When the CdTe(001)–V₃Sn interface is calculated with r2SCAN with HSE06 band edges (remark: this method failed its lab check), the n-type Schottky barrier height is -0.04 eV and the p-type Schottky barrier height is 1.28 eV.

We ran r2SCAN with HSE06 band edges on NbC on InGaAs2(001) (remark: this method failed a lab check: a barrier's change between two contacts on one III–V crystal; this method failed a lab check: a barrier's change between two nitrides or other such compounds on Si or Ge) and found that its n-type Schottky barrier height is -0.06 eV and its p-type Schottky barrier height is 0.58 eV.

We ran r2SCAN with HSE06 band edges on the AlP(110)–Au interface (remark: this method failed a lab check: a barrier's change between two contacts on one III–V crystal; this method failed a lab check: a barrier's change between two nitrides or other such compounds on Si or Ge) and found that its n-type Schottky barrier height is 1.00 eV and its p-type Schottky barrier height is 1.26 eV.

We ran r2SCAN+rVV10 with HSE06 band edges on a film of Ti₂AlC(0001) on Cu₂ZnSiTe₄(103) (remark: this method failed a lab check: a barrier's change between two metals on one substrate) and found that its n-type Schottky barrier height is 0.27 eV and its p-type Schottky barrier height is 0.60 eV.

When a film of ZrSi₂(001) on SnO₂(101) is calculated with r2SCAN+rVV10 with HSE06 band edges (remark: this method failed a lab check: a barrier's change between two metals on one substrate), the n-type Schottky barrier height is 0.03 eV and the p-type Schottky barrier height is 2.83 eV.

We ran r2SCAN+rVV10 with HSE06 band edges on a film of TaP(001) on CdZnTe₂(100) [zincblende (110)] (remark: this method failed a lab check: a barrier's change between two metals on one substrate) and found that its n-type Schottky barrier height is 0.46 eV and its p-type Schottky barrier height is 1.07 eV.

We ran r2SCAN+rVV10 with HSE06 band edges on a film of WN(0001) on GeS(100) (remark: this method failed a lab check: a barrier's change between two metals on one substrate) and found that its n-type Schottky barrier height is 0.87 eV and its p-type Schottky barrier height is 0.82 eV.

When the GaN/amorphous Sc₀.₈Al₀.₂O₁.₂₉N₀.₁₄ interface is calculated with r2SCAN with hybrid band edges (remark: a learned potential made the glass; this method failed a lab check: barrier for electrons), the ΔE_c (Sc₀.₈Al₀.₂O₁.₂₉N₀.₁₄ relative to GaN) is 1.681 eV.

We ran r2SCAN+rVV10 with HSE06 band edges on a film of LiPb(10-11) on hexagonal CdS(11-20) (remark: this method failed a lab check: a barrier's change between two metals on one substrate) and found that its n-type Schottky barrier height is 0.05 eV and its p-type Schottky barrier height is 2.14 eV.

When the InGaAs₂(110)–CoSi₂ interface is calculated with r2SCAN with HSE06 band edges (remark: this method failed a lab check: a barrier's change between two contacts on one III–V crystal; this method failed a lab check: a barrier's change between two nitrides or other such compounds on Si or Ge), the n-type Schottky barrier height is -0.08 eV and the p-type Schottky barrier height is 0.60 eV.

We ran r2SCAN with HSE06 band edges on the InAs(100)–MoRh₃ interface (remark: this method failed its lab check) and found that its n-type Schottky barrier height is -0.26 eV and its p-type Schottky barrier height is 0.51 eV.

When the α-Ga₂O₃(0001)–PtBi interface is calculated with r2SCAN with HSE06 band edges (remark: this method failed its lab check), the n-type Schottky barrier height is 1.59 eV and the p-type Schottky barrier height is 3.04 eV.

In the lab, W on Si shows a Schottky barrier for electrons of 0.67 eV (n-type Si) and a Schottky barrier for holes of 0.45 eV (300 K). When the Si(100)–W interface is calculated with r2SCAN with HSE06 band edges, the n-type Schottky barrier height is 0.44 eV and the p-type Schottky barrier height is 0.68 eV.

We ran HSE06 hybrid DFT on Zr in place of Mo at the interface of Mo(110) on 4H-SiC(0001) (1.22×10¹⁴ per cm²) (remark: the cell has a built-in field; an idealized interface; the same calculation in r2SCAN failed its lab check on Si and Ge) and found that its Schottky barrier height for electrons, φ_Bn is 2.02 eV and its hole Schottky barrier height is 1.12 eV.

We ran r2SCAN with HSE06 band edges on the InP(100)–HfSi₂ interface (remark: this method failed a lab check: a barrier's change between two contacts on one III–V crystal; this method failed a lab check: a barrier's change between two nitrides or other such compounds on Si or Ge) and found that its n-type Schottky barrier height is 0.38 eV and its p-type Schottky barrier height is 0.96 eV.

We ran r2SCAN with HSE06 band edges on the CdTe(001)–Nb interface (remark: this method failed a lab check: a barrier's change between two contacts on one III–V crystal; this method failed a lab check: a barrier's change between two nitrides or other such compounds on Si or Ge) and found that its n-type Schottky barrier height is 0.45 eV and its p-type Schottky barrier height is 0.79 eV.

When monolayer PtSe2 on Sn(101) is calculated with r2SCAN+rVV10 with HSE06 band edges (remark: this method failed a lab check: a barrier's change between two contacts, against spectra), the n-type Schottky barrier height is 0.756 eV and the p-type Schottky barrier height is 0.986 eV.

When Rh on SiGe(001) is calculated with r2SCAN with HSE06 band edges, the n-type Schottky barrier height is 0.74 eV and the p-type Schottky barrier height is 0.29 eV.

When a film of AuZn(110) on Cu₂SnS₃(010) is calculated with r2SCAN+rVV10 with HSE06 band edges (remark: this method failed a lab check: a barrier's change between two metals on one substrate), the n-type Schottky barrier height is 0.03 eV and the p-type Schottky barrier height is 0.57 eV.

When the Si(110)–PdSi interface, with In segregated at the interface is calculated with r2SCAN with HSE06 band edges (remark: this method failed its lab check), the n-type Schottky barrier height is 0.65 eV and the p-type Schottky barrier height is 0.47 eV.

We ran r2SCAN with HSE06 band edges on the F-terminated diamond(110)–RhBi interface (remark: this method failed its lab check) and found that its n-type Schottky barrier height is 0.86 eV and its p-type Schottky barrier height is 4.43 eV.

When Te impurity on the As site at the Ag(110)/GaAs(110) interface (2.2 × 10¹⁴ atoms per square centimeter) is calculated with r2SCAN meta-GGA (remark: a lone dopant may differ; an idealized interface; this method failed its lab check on Si and Ge), the Schottky barrier height for electrons, φ_Bn is 0.58 eV and the hole Schottky barrier height is 0.38 eV.

We ran r2SCAN+rVV10 with HSE06 band edges on Rh(111) on HfSiO4(100) (zircon structure) and found that its n-type Schottky barrier height is 3.34 eV.

We ran r2SCAN+rVV10 with HSE06 band edges on a film of Hf₂Ge(112) on cubic LaAlO₃(110) (remark: this method failed a lab check: a barrier's change between two metals on one substrate) and found that its n-type Schottky barrier height is 0.51 eV and its p-type Schottky barrier height is 4.35 eV.

When the Ti₅Si₃(10-11) contact on Si(001) is calculated with r2SCAN meta-GGA (remark: an idealized interface; this method failed its lab check), the Schottky barrier height for electrons, φ_Bn is 0.11 eV and the hole Schottky barrier height is 0.67 eV.

We ran r2SCAN+rVV10 with HSE06 band edges on the HfN(100)/MoSSe monolayer (Se side down) junction (remark: this method failed a lab check: a barrier's change between two contacts, against spectra) and found that its n-type Schottky barrier height is 0.385 eV and its p-type Schottky barrier height is 1.562 eV.

When a film of MnAs(10-10) on Ca₂SnO₄(101) is calculated with r2SCAN+rVV10 with HSE06 band edges (remark: this method failed a lab check: a barrier's change between two metals on one substrate), the n-type Schottky barrier height is 1.30 eV and the p-type Schottky barrier height is 3.18 eV.

We ran r2SCAN+rVV10 with HSE06 band edges on a film of TiW(100) [bcc (100)] on Ca₃SnO(100) (remark: this method failed a lab check: a barrier's change between two metals on one substrate) and found that its n-type Schottky barrier height is 0.75 eV and its p-type Schottky barrier height is -0.51 eV.

When the 3C-SiC(110)–Hf₂Pd interface is calculated with r2SCAN with HSE06 band edges (remark: this method failed its lab check), the n-type Schottky barrier height is 0.48 eV and the p-type Schottky barrier height is 1.75 eV.

When a film of Ta(100) on BaCu₂O₂(112) is calculated with r2SCAN+rVV10 with HSE06 band edges (remark: this method failed a lab check: a barrier's change between two metals on one substrate), the n-type Schottky barrier height is 0.67 eV and the p-type Schottky barrier height is 1.92 eV.

When MgCu2 on O-terminated diamond(001) is calculated with r2SCAN with HSE06 band edges (remark: this method failed its lab check), the n-type Schottky barrier height is 4.21 eV and the p-type Schottky barrier height is 1.08 eV.

When the AlN(10-10)–SrSi interface is calculated with r2SCAN with HSE06 band edges (remark: this method failed its lab check), the n-type Schottky barrier height is 2.24 eV and the p-type Schottky barrier height is 3.37 eV.